Simulation summary

Cd3HgZnTe5 [Cm] by DFT-PBE (remark: doubtful: it includes the strain energy of another functional's geometry) → energy of formation -0.4 eV/atom
monoclinic CuNi [C2/m], (110) facet, 7.1-Å-thick slab by MACE-MPA-0 (machine-learned potential) → surface energy 2.1 J/m2
tetragonal ordered HfSn$_{0.25}$Ge$_{0.25}$Si$_{0.5}$O$_{4}$ [P$\bar{4}$m2] by MACE-MPA-0 (machine-learned potential) → shear modulus (Hill average) 73.38 GPa, Young's modulus (Hill average) 196.4 GPa, highest zone-centre vibration of the computed cell 983.0 cm⁻¹, energy of mixing from Hf2SnSiO8 and Hf2GeSiO8 in the I-4m2 structure 1.282 meV/atom, Poisson's ratio (Hill average) 0.338, longitudinal speed of sound in a polycrystal 6.502 km/s
InGaB2N4 [I-4], neutral B vacancy (site 2 of 2), 32-atom cell by DFT-PBEsol (remark: doubtful) → net spin moment of the cell 3 μB, largest spin moment on one atom 0.418 μB
orthorhombic ordered In$_{0.5}$Ga$_{0.5}$S [Pmn2$_{1}$], (100) facet, 7.5-Å-thick slab by HSE06@PBE → theoretical smallest direct gap 2.218 eV
monoclinic ordered Hf$_{0.5}$Ti$_{0.5}$Ge$_{0.5}$Si$_{1.5}$ [C2], (100) facet, 4.3-Å-thick slab by DFT-PBE → work function 4.2 eV
monoclinic ordered Sn$_{0.5}$Ge$_{0.25}$Si$_{0.25}$O$_{2}$ [C2/m], neutral Si-on-Sn antisite defect (Si$_\text{Sn}$), relative to the pure elements, supercell of 36 atoms by MACE-MPA-0 (machine-learned potential) → defect formation energy -2.4 eV
tetragonal Cu$_{2}$YLaSb$_{4}$ [P4mm], neutral B in an interstitial position (B$_\text{i}$), relative to the pure elements, supercell of 32 atoms by DFT-PBE (remark: doubtful: it includes the strain energy of another functional's geometry) → defect formation energy 2.7 eV
L12 Rh$_{3}$Hf, (111) facet, 4.5-Å-thick slab by DFT-PBE → surface energy 2.1 J/m2
cubic PbCd$_{3}$Se$_{4}$ [Pm$\bar{3}$m] by DFT-PBE → energy of formation -0.5 eV/atom
rock salt sodium hydride, (110) facet, 11.9-Å-thick slab by DFT-HSE06 → theoretical smallest direct gap 4.348 eV
In2Ge2O7 [Fd-3m], Bi substituting for Ge, 1 in 8 by DFT-r2SCAN → lattice constant a 9.872 Å, mean distance from the doped site to its 6 nearest neighbours 2.204 Å, change in volume per atom 4.095 %
Pb3SnTeSSe2, two-dimensional (2D) nanosheet by DFT (LDA) (remark: doubtful) → ionization energy 4.6 eV
Al3As2PO12 [C2] by MACE-MPA-0 (machine-learned potential) → shear modulus (Hill average) 27.99 GPa, Young's modulus (Hill average) 62.35 GPa, highest zone-centre vibration of the computed cell 1147 cm⁻¹, energy of mixing from AlAsO4 and AlPO4 in the P3121 structure -0.028 meV/atom, Poisson's ratio (Hill average) 0.114, longitudinal speed of sound in a polycrystal 4.721 km/s
3C-silicon carbide [F$\bar{4}$3m], In incorporated on the Si sublattice (In$_\text{Si}$), site fraction 1/16 by DFT-PBE (remark: doubtful: it includes the strain energy of another functional's geometry) → substitution energy 4.2 eV
La2GaAl2As [Imm2], neutral As-on-Ga antisite, 30-atom cell by DFT-PBEsol → mean outward shift of the defect site's first shell of neighbours 0.055 Å, largest shift of a host atom 0.063 Å
tetragonal InSc$_{2}$YN$_{4}$ [I$\bar{4}$m2], neutral N monovacancy (V$_\text{N}$) (next to 1 In, 3 Sc and 2 Y), 32-atom supercell by DFT-PBE → mean outward shift of the defect site's first shell of neighbours 0.041 Å, largest shift of a host atom 0.183 Å
rock salt tantalum carbide [Fm$\bar{3}$m] by DFT-PBE → density of states within about 0.4 eV of the Fermi level 0.316 states/eV per atom
monoclinic ordered CuAl$_{0.5}$In$_{0.5}$SnO$_{4}$ [C2/m] by SevenNet-0 (machine-learned potential) → volume 12 Å³/atom
ZrGa2-type Al$_{2}$Ti by PET-OMAD-S (machine-learned potential) → energy of formation -0.4 eV/atom
orthorhombic ordered Hf$_{0.5}$Ti$_{0.5}$Si [Pmn2$_{1}$], (010) facet, 6.6-Å-thick slab by DFT-PBE → theoretical band gap 0.0 eV
lithium fluoride, Cl incorporated on the F sublattice (Cl$_\text{F}$), site fraction 1/27 by DFT-PBE → substitution energy 3.4 eV
B1 indium nitride, (001) facet, 16.3-Å-thick slab by DFT-PBEsol → surface energy 0.9 J/m2
monoclinic ordered In$_{0.5}$AlGa$_{0.5}$O$_{3}$ [Cm] by SevenNet-0 (machine-learned potential) → shear modulus (Hill average) 62.12 GPa, Young's modulus (Hill average) 163.4 GPa, highest zone-centre vibration of the computed cell 767.9 cm⁻¹, energy of mixing from InGa3O6 and InAl3O6 in the Cm structure -5.347 meV/atom, Poisson's ratio (Hill average) 0.315, longitudinal speed of sound in a polycrystal 6.847 km/s
tetragonal CdCa$_{3}$O$_{4}$ [P4/mmm], (110) facet, 11.9-Å-thick slab by DFT-PBE (remark: doubtful: it includes the strain energy of another functional's geometry) → surface energy 0.7 J/m2
hexagonal HgLiNa [P$\bar{6}$m2], In incorporated on the Li sublattice (In$_\text{Li}$), site fraction 1/12 by PBE+D3(BJ) (remark: doubtful: it includes the strain energy of another functional's geometry) → substitution energy -0.2 eV
In2CrO6 [P-31m] by DFT-PBEsol → theoretical band gap 0.5 eV
wurtzite magnesium telluride [P6$_{3}$mc], (11$\bar{2}$0) facet, 11.5-Å-thick slab by PET-OMAD-S+D3(BJ) (machine-learned potential) → surface energy 0.5 J/m2
monoclinic ordered ZrSi$_{0.5}$Ge$_{0.5}$O$_{4}$ [C2], neutral O monovacancy (V$_\text{O}$) (next to 1 Si), relative to the pure elements, supercell of 24 atoms by DFT-r2SCAN → defect formation energy 6.3 eV
hexagonal molybdenum phosphide, (11$\bar{2}$0) facet, 6.4-Å-thick slab by DFT-PBE (remark: doubtful: it includes the strain energy of another functional's geometry) → surface energy 2.4 J/m2
Ti [Fm-3m], (110) surface, 5.7 Å film by DFT-PBEsol → mean distance to the nearest neighbour 2.694 Å, distance between the film's outermost nuclei 4.045 Å, shortest distance between two atoms 2.694 Å
triclinic ordered Sn$_{0.25}$Si$_{0.75}$S$_{0.25}$Se$_{1.75}$ [P1] by DFT-PBE → volume 29 Å³/atom